First-principles data

At the DFT-PBEsol level, neutral V_{Cu} in LaCu₄Al₈ [Immm] (26 atoms per supercell, pure elements as reference) shows a defect formation energy of 1.06 eV.
At the DFT-HSE06 level, neutral V_{Ge} (site 8 of 8) in Sn₃Ge₈Si [Cm] (36 atoms per supercell, pure elements as reference) (remark: doubtful: it includes the strain energy of another functional's geometry) shows a defect formation energy of 1.91 eV.
At the DFT-r2SCAN level, neutral Y_{Ru} in YRuPdSi₂ [I-4m2] (25 atoms per supercell, pure elements as reference) shows a defect formation energy of 1.75 eV.
According to DFT-HSE06, a neutral H interstitial in Cs2SiH6 [Fm-3m] (36-atom cell, from the pure elements) (remark: doubtful: it includes the strain energy of another functional's geometry) has a defect formation energy of 1.31 eV.
According to DFT-PBEsol, neutral Oᵢ in NiCu₁₅ [P-6m2] (48-atom host supercell, Cu-rich regime) has a defect formation energy of 0.04 eV.
At the DFT-r2SCAN level, a neutral Te-on-Zn antisite (next to 3 Se and 1 Te) in Zn2SeTe [P3m1] (36-atom cell, from the pure elements) shows a defect formation energy of 3.54 eV.
According to DFT-r2SCAN, neutral Au_{Al} in LaAu₂AgAl₂ [P-3m1] (24 atoms per supercell, pure elements as reference) has a defect formation energy of 0.48 eV.
According to MACE-MPA-0 (machine-learned potential), neutral Moᵢ in HfMoN₂ [P-6m2] (32 atoms per supercell, pure elements as reference) has a defect formation energy of 1.78 eV.
At the PET-OMAD-S (machine-learned potential) level, neutral S_{Pb} (site 2 of 3) in Pb₃Cd₃S₅Se [P1] (24 atoms per supercell, pure elements as reference) shows a defect formation energy of 1.85 eV.
At the PET-MAD-S 1.6 (machine-learned potential) level, neutral V_{Si} (site 12 of 13) in ordered Sn₀.₁₈₇₅Si₀.₈₁₂₅ [Cm] (48-atom host supercell, Si-rich regime) (remark: doubtful: a label or description may not fit the structure that was computed) shows a defect formation energy of 1.35 eV.
According to LAK, neutral Nᵢ in Ca₃InN₃ [Cmcm] (28 atoms per supercell, pure elements as reference) (remark: doubtful: it includes the strain energy of another functional's geometry) has a defect formation energy of 1.07 eV.
At the MACE-MPA-0 (machine-learned potential) level, neutral V_{Te} in MoSeTe [P6₃mc] (24 atoms per supercell, pure elements as reference) (remark: doubtful: it includes the strain energy of another functional's geometry) shows a defect formation energy of 1.91 eV.